Computed values

We ran HSE06 hybrid DFT on a (101̄0) slab of SrLa₂Cu₆ (~13 Å thick ({11-20} of the parent hexagonal lattice)) and found that its DOS near E_F (about ±0.2 eV) is 0.640 states/eV per atom.
When the Mg₂NiGa₃ (010) surface [Cmcm] (slab thickness = 8.5 Å) is calculated with r2SCAN meta-GGA (remark: doubtful), the DOS near E_F (about ±0.2 eV) is 0.370 states/eV per atom.
When Ti2Au [I4/mmm] is calculated with r2SCAN meta-GGA, the DOS near E_F (about ±0.2 eV) is 0.428 states/eV per atom and the average Fermi velocity is 4.258 10⁵ m/s.
When a (112̄0) slab of In₂CoNiSb₂ (≈9-Å-thick layer, film plane {110} in the underlying cubic frame) is calculated with HSE06 hybrid DFT, the DOS near E_F (about ±0.2 eV) is 0.392 states/eV per atom.
We ran BEEF-vdW on a (101̄0) slab of Mg₂Ir₃Sb (around 8 Å in thickness, indices relative to the ordered structure's axes, outermost Mg exchanged for Cd) and found that its DOS near E_F (about ±0.2 eV) is 0.640 states/eV per atom.
We ran GGA-PBEsol on the CoGe (100) surface [Pnma] (slab thickness = 10.7 Å) and found that its DOS near E_F (about ±0.2 eV) is 0.845 states/eV per atom, its spin polarisation in the vicinity of the Fermi level is -25.93 % and its maximum atom-resolved spin moment is 0.866 Bohr magnetons.
We ran r²SCAN+rVV10 on the MgNbCo₂ (110) surface [Fm3̄m] (slab thickness = 8.4 Å) and found that its DOS near E_F (about ±0.2 eV) is 0.621 states/eV per atom, its spin polarisation in the vicinity of the Fermi level is 3.29 % and its maximum atom-resolved spin moment is 1.337 Bohr magnetons.
When the (001) surface of Ag4Zn [C2/m] (9.0 Å film) is calculated with r²SCAN+SOC (remark: doubtful), the DOS near E_F (about ±0.2 eV) is 0.290 states/eV per atom.
When the Ca₈Rh (111) surface [Fm3̄m] (slab thickness = 6.4 Å) is calculated with r²SCAN+SOC (remark: doubtful), the DOS near E_F (about ±0.2 eV) is 0.863 states/eV per atom.
When Sc₂PdSi₂ [P4/mbm] is calculated with HSE06 hybrid DFT, the DOS near E_F (about ±0.2 eV) is 0.384 states/eV per atom.
We ran GGA-PBEsol on the Sr₂MgZn (110) surface [P4/mmm] (slab thickness = 5.5 Å) (remark: doubtful) and found that its DOS near E_F (about ±0.2 eV) is 0.879 states/eV per atom.
When the Ag₄Cu₃ (001) surface [C2/m] (slab thickness = 15.1 Å) is calculated with r2SCAN meta-GGA, the DOS near E_F (about ±0.2 eV) is 0.298 states/eV per atom.
When an isolated sheet of HfTi₂Te₆ [P3̄1m] (N = 4 layers) is calculated with r²SCAN+D3(BJ), the DOS near E_F (about ±0.2 eV) is 0.379 states/eV per atom.
We ran r2SCAN meta-GGA on the (001) surface of TiW2 [I4/mmm] (9.5 Å film) and found that its DOS near E_F (about ±0.2 eV) is 1.501 states/eV per atom.
We ran GGA-PBEsol on the TaRuCoGa (110) surface [F4̄3m] (slab thickness = 4.3 Å) and found that its DOS near E_F (about ±0.2 eV) is 0.582 states/eV per atom and its maximum atom-resolved spin moment is 0.000 Bohr magnetons.
When the (11-20) surface of AuCuSn2 [R-3] (7.3 Å film) is calculated with GGA-PBEsol (remark: doubtful), the DOS near E_F (about ±0.2 eV) is 0.558 states/eV per atom.
We ran r²SCAN+SOC on the Ta₂Mo₅ (0001) surface [R3̄m] (slab thickness = 12.8 Å) and found that its DOS near E_F (about ±0.2 eV) is 0.559 states/eV per atom.
We ran HSE06 hybrid DFT on the SrNi₂Sb₂ (100) surface [P4/nmm] (slab thickness = 4.5 Å) and found that its DOS near E_F (about ±0.2 eV) is 0.572 states/eV per atom.
When the NbMo (110) surface [Pm3̄m] (slab thickness = 9.0 Å) is calculated with r2SCAN meta-GGA, the DOS near E_F (about ±0.2 eV) is 0.825 states/eV per atom.
We ran r2SCAN meta-GGA on Co₂AuCuSn₄ [P3̄m1] and found that its DOS near E_F (about ±0.2 eV) is 0.565 states/eV per atom.
When the (10-11) surface of 4H-Ag [P63/mmc] (11.4 Å film) is calculated with HSE06 hybrid DFT, the DOS near E_F (about ±0.2 eV) is 0.258 states/eV per atom.
When the Cs₂TaBr₆ (0001) surface [P3̄m1] (slab thickness = 18.8 Å) is calculated with HSE06 hybrid DFT, the DOS near E_F (about ±0.2 eV) is 0.898 states/eV per atom.
We ran HSE06 hybrid DFT on the Ba₂Pt₆GaAs (112̄0) surface [R3̄m] (slab thickness = 10.0 Å) and found that its DOS near E_F (about ±0.2 eV) is 0.363 states/eV per atom.
When Pt2AuCu [P63/mmc] is calculated with r2SCAN meta-GGA, the DOS near E_F (about ±0.2 eV) is 0.466 states/eV per atom.